{"formula": "Ru transport along the coincidence interface of Cu(111) with TaN(0001) of WC type, Ta-terminated", "case": "coincidence-site match of 4:3 surface cells, θ = 30°, TaN strain -0.6%, -0.6%", "xc": "PBEsol", "remark": "the same calculation in r2SCAN missed its lab check; an idealized interface; may depend on the cell's width", "activation energy including any defect formation (along [-101]) [eV]": 1.89, "activation energy including any defect formation (along [1-21]) [eV]": 1.89, "activation energy in the easiest direction minus the bulk's [eV]": -0.68, "activation energy in the easiest direction minus the bulk's, plus the segregation energy [eV]": -1.70}
{"formula": "CH3/PtSi(011) (b < a < c setting, Si-terminated) with 17.7 Pt/nm² preadsorbed", "case": "1.58 nm² surface supercell", "xc": "rev-vdW-DF2", "remark": "this method missed its lab check on clean surfaces", "adsorption energy (negative if bound) [eV]": -2.20, "change in adsorption energy from the clean surface (positive if weaker) [eV]": 0.83}
{"formula": "reaction of H3PO4 with WO2(OH)–OWO2OH (model compound for WO3) that cleaves the W–O linkage in aqueous solution", "case": "4 additional explicit waters, etchant concentration 1 mol/L, via initial coordination of the entering group to the metal", "xc": "ωB97M-V/SMD//B3LYP-D4", "remark": "this method missed its lab check; the vibrations don't confirm a saddle; includes the metal's uptake of water; the metal may hold too few waters; forms with a further bridge, which can be much lower, were left out", "electronic energy of the first transition state relative to the separated reactants (W-O forms) [kJ/mol]": -106.6}
{"formula": "Mn replacing Co at the coincident-site interface formed by Si-terminated CoSi2(111) and Ru(0001)", "case": "Γ = 1/0.86 atoms/nm², 7:13 interface supercell, twisted by 5.2°, Ru lattice strained 2% and 2%", "xc": "r2SCAN", "remark": "not checked against measurements; an idealized interface, with no sites tried inside the Ru; the conductor would break within itself first", "free-surface segregation energy from a substitutional site in bulk CoSi2 (negative if bound) (solute on the Ru fracture surface) [eV]": 0.04}
{"formula": "Ni3Al", "sg": "Pm-3m", "case": "random substitution of aluminum by nickel, defect site fraction 5.8/100 overall, 23% on Al sites, spin-polarized with FM initial guess", "xc": "PBEsol", "root-mean-square displacement of the atoms from their lattice sites [Å]": 0.02, "largest principal strain against the perfect crystal at equal volume (in any cell, uncertain by up to 2 points) [%]": 0.0}
{"formula": "amorphous Ta2O5 with 4.7 OH per nm²", "case": "surface O atom (bonded to 2 Ta, and to Si of the adsorbate; 1.8 Å below the adsorbate-free surface's top heavy atom) beside reacted SiMe3Cl (split into C3H9Si (on O) and Cl (with no bond to the surface)), coverage 0.79 per nm²", "xc": "PBEsol ΔSCF on r2SCAN+rVV10 geometries", "remark": "its lab check passed, but had no case like this; one small patch, and a learned potential made the glass; the surface is metastable, as it has a lower form; other products may be lower", "core-level O 1s binding energy (from the vacuum level of the adsorbate-free surface, calibrated to one measured line) [eV]": 535.75, "core-level O 1s binding-energy shift (relative to the substrate's own line) [eV]": 0.41}
{"formula": "OH-terminated α-cristobalite SiO2(101) with 4.9 single Si-OH groups per nm²", "case": "band of the Si-O stretch of OH bonded to Si (mixed with the bend of OH bonded to Si; motion of the slab's own bonds; 5 modes per cell) at the reacting site before the step O-SiMe3* + Sn(NMe2)4 → O-Sn(NMe2)3* + SiMe3(NMe2) (earlier: SiMe3(NMe2) binds at O-H and loses NMe2 as HNMe2), 1.6 nm² supercell", "xc": "rev-vdW-DF2", "remark": "not checked against measurements", "infrared intensity (per cell, field normal to the surface) [km/mol]": 350}
{"formula": "MgZnO2", "sg": "Pmc21", "case": "interstitial Cu atom, ordered alloy", "xc": "r2SCAN", "distance from the Cu atom to its nearest neighbour, O (charge +2) [Å]": 2.00}
{"formula": "amorphous In-Zn oxide (In:Zn = 2:1)", "case": "O atom (bonded to 2 In and 1 Zn; 3.21 Å from the defect) at an O vacancy (charge +2; the missing O was bonded to 2 In and 1 Zn; nearest metals In at 2.4 Å, Zn at 2.6 Å, In at 2.8 Å, In at 3.0 Å and In at 3.1 Å)", "xc": "r2SCAN", "remark": "such values missed their lab check; a learned potential made the glass", "quadrupole coupling C_Q of ¹⁷O [MHz]": 4.35, "field-gradient asymmetry η": 0.36}
{"formula": "HfSiO4", "sg": "I41/amd", "case": "interstitial N atom", "xc": "DD-RSH-CAM", "remark": "this charge state isn't settled", "distance from the N atom to its nearest neighbour, O (charge +3) [Å]": 1.23, "distance from the N atom to its nearest neighbour, O (charge 0) [Å]": 1.33, "distance from the N atom to its nearest neighbour, O (charge -1) [Å]": 1.46, "distance from the N atom to its nearest neighbour, Si (charge -3) [Å]": 1.80}
{"formula": "adsorbed CH2OH on Mo(110) with preadsorbed CH2CHCHCH2 at 1.8 per nm²", "case": "1.12 nm² surface supercell", "xc": "rev-vdW-DF2", "remark": "the layer has a lower arrangement that the search missed", "net Bader charge on the adsorbate [e]": -0.56, "work function change on adsorption [eV]": -0.20, "highest harmonic wavenumber of the adsorbate [cm-1]": 3450}
{"formula": "TaN", "sg": "P-6m2", "case": "free-standing 1.34 nm diameter [0001] nanowire, 38 atoms per repeat, as Ta19N19, 300 K, current along the wire, by projection on atomic spheres", "xc": "r2SCAN", "remark": "a lower magnetic state may have been missed; magnetic here, unlike the bulk, perhaps spuriously", "share of the ballistic conductance (on the undercoordinated atoms) [%]": 68.0}